First-principles data

gas-phase reaction AlH2(SMe) → AlH2 + SMe by a collision-limit estimate on r²SCAN-D4//PBE0-D3(BJ) (remark: not checked against measurements) -> log10 of an upper bound on the high-pressure rate constant in s⁻¹ at 200 °C -22.5, log10 of an upper bound on the high-pressure rate constant in s⁻¹ at 300 °C -15.5, log10 of an upper bound on the high-pressure rate constant in s⁻¹ at 400 °C -10.5
the gas-phase reaction Ti(NMe2)3(OCH2CF3) → Ti(NMe2)3 + OCH2CF3 by a collision-limit estimate on r²SCAN-D4//PBE0-D3(BJ) (remark: not checked against measurements) -> log10 of an upper bound on the high-pressure rate constant in s⁻¹ at 200 °C -30.1, log10 of an upper bound on the high-pressure rate constant in s⁻¹ at 300 °C -21.3, log10 of an upper bound on the high-pressure rate constant in s⁻¹ at 400 °C -15.2
the gas-phase reaction TaCl4(NH2) → TaCl4 + NH2 by a collision-limit estimate on CCSD(T)//PBE0-D3(BJ) (remark: not checked against measurements) -> log10 of an upper bound on the high-pressure rate constant in s⁻¹ at 200 °C -20.3, log10 of an upper bound on the high-pressure rate constant in s⁻¹ at 300 °C -13.6, log10 of an upper bound on the high-pressure rate constant in s⁻¹ at 400 °C -8.8
gas-phase reaction SnBr2 → SnBr + Br by a collision-limit estimate on r²SCAN-D4//PBE0-D3(BJ) (remark: not checked against measurements; spin-orbit coupling is treated only roughly) -> log10 of an upper bound on the high-pressure rate constant in s⁻¹ at 200 °C -20.5, log10 of an upper bound on the high-pressure rate constant in s⁻¹ at 300 °C -14.2, log10 of an upper bound on the high-pressure rate constant in s⁻¹ at 400 °C -9.8
gas-phase reaction TiCl3(NHiPr) → TiCl3 + NHiPr by a collision-limit estimate on PBE0-D3(BJ) (remark: not checked against measurements) -> log10 of an upper bound on the high-pressure rate constant in s⁻¹ at 200 °C -14.8, log10 of an upper bound on the high-pressure rate constant in s⁻¹ at 300 °C -8.7, log10 of an upper bound on the high-pressure rate constant in s⁻¹ at 400 °C -4.5
gas-phase reaction TaCpCl4 → TaCl4 + Cp by a collision-limit estimate on PBE0-D3(BJ) (remark: not checked against measurements) -> log10 of an upper bound on the high-pressure rate constant in s⁻¹ at 200 °C -8.6, log10 of an upper bound on the high-pressure rate constant in s⁻¹ at 300 °C -3.4, log10 of an upper bound on the high-pressure rate constant in s⁻¹ at 400 °C 0.3
gas-phase reaction Rh(MeCp)(C4H6) → Rh(MeCp) + butadiene, C4H6: butadiene by a collision-limit estimate on ωB97M-V//PBE0-D3(BJ) (remark: not checked against measurements; unsure, as CCSD(T) disagrees) -> log10 of an upper bound on the high-pressure rate constant in s⁻¹ at 200 °C -13.3, log10 of an upper bound on the high-pressure rate constant in s⁻¹ at 300 °C -7.3, log10 of an upper bound on the high-pressure rate constant in s⁻¹ at 400 °C -3.2
gas-phase reaction SnEt3 → SnEt2 + Et by a collision-limit estimate on ωB97M(2)//PBE0-D3(BJ) (remark: not checked against measurements) -> log10 of an upper bound on the high-pressure rate constant in s⁻¹ at 200 °C 2.2, log10 of an upper bound on the high-pressure rate constant in s⁻¹ at 300 °C 5.2, log10 of an upper bound on the high-pressure rate constant in s⁻¹ at 400 °C 7.3
gas-phase reaction Hf(NHtBu)4 → Hf(NHtBu)3 + NHtBu by a collision-limit estimate on r²SCAN-D4//PBE0-D3(BJ) (remark: not checked against measurements) -> log10 of an upper bound on the high-pressure rate constant in s⁻¹ at 200 °C -22.2, log10 of an upper bound on the high-pressure rate constant in s⁻¹ at 300 °C -14.7, log10 of an upper bound on the high-pressure rate constant in s⁻¹ at 400 °C -9.4
gas-phase reaction ReMe(CO)5 → ReMe(CO)4 + CO by a collision-limit estimate on CCSD(T)//PBE0-D3(BJ) (remark: not checked against measurements) -> log10 of an upper bound on the high-pressure rate constant in s⁻¹ at 200 °C 1.9, log10 of an upper bound on the high-pressure rate constant in s⁻¹ at 300 °C 4.8, log10 of an upper bound on the high-pressure rate constant in s⁻¹ at 400 °C 6.9
gas-phase reaction TaMe4 → TaMe3 + Me by a collision-limit estimate on CCSD(T)//PBE0-D3(BJ) (remark: not checked against measurements; a ground state's spin is unsure) -> log10 of an upper bound on the high-pressure rate constant in s⁻¹ at 200 °C -13.9, log10 of an upper bound on the high-pressure rate constant in s⁻¹ at 300 °C -8.3, log10 of an upper bound on the high-pressure rate constant in s⁻¹ at 400 °C -4.4
gas-phase reaction MgCp(OMe) → MgCp + OMe by a collision-limit estimate on PBE0-D3(BJ) (remark: not checked against measurements) -> log10 of an upper bound on the high-pressure rate constant in s⁻¹ at 200 °C -22.3, log10 of an upper bound on the high-pressure rate constant in s⁻¹ at 300 °C -15.1, log10 of an upper bound on the high-pressure rate constant in s⁻¹ at 400 °C -10.1
gas-phase reaction AsMe2(NMe2) → AsMe2 + NMe2 by a collision-limit estimate on PBE0-D3(BJ) (remark: not checked against measurements) -> log10 of an upper bound on the high-pressure rate constant in s⁻¹ at 200 °C -5.5, log10 of an upper bound on the high-pressure rate constant in s⁻¹ at 300 °C -1.2, log10 of an upper bound on the high-pressure rate constant in s⁻¹ at 400 °C 1.8
gas-phase reaction SiMe3Et → SiMe3 + Et by a collision-limit estimate on PBE0-D3(BJ) (remark: not checked against measurements) -> log10 of an upper bound on the high-pressure rate constant in s⁻¹ at 200 °C -19.0, log10 of an upper bound on the high-pressure rate constant in s⁻¹ at 300 °C -12.3, log10 of an upper bound on the high-pressure rate constant in s⁻¹ at 400 °C -7.5
the gas-phase reaction W(CO)5(py) → W(CO)4(py) + CO, py: pyridine by a collision-limit estimate on ωB97M-V//PBE0-D3(BJ) (remark: not checked against measurements) -> log10 of an upper bound on the high-pressure rate constant in s⁻¹ at 200 °C 0.2, log10 of an upper bound on the high-pressure rate constant in s⁻¹ at 300 °C 3.4, log10 of an upper bound on the high-pressure rate constant in s⁻¹ at 400 °C 5.6
the gas-phase reaction ScCp2(NEtMe) → ScCp2 + NEtMe by a collision-limit estimate on ωB97M-V//PBE0-D3(BJ) (remark: not checked against measurements; unsure, as CCSD(T) disagrees) -> log10 of an upper bound on the high-pressure rate constant in s⁻¹ at 200 °C -12.7, log10 of an upper bound on the high-pressure rate constant in s⁻¹ at 300 °C -6.9, log10 of an upper bound on the high-pressure rate constant in s⁻¹ at 400 °C -2.8